r2SCAN+rVV10//rev-vdW-DF2 run on CHC(O)O on Rh(100) (remark: the same calculation in rev-vdW-DF2 missed its lab check) finished: formation energy referenced to gas-phase CH4, H2O and H2 = 2.71 eV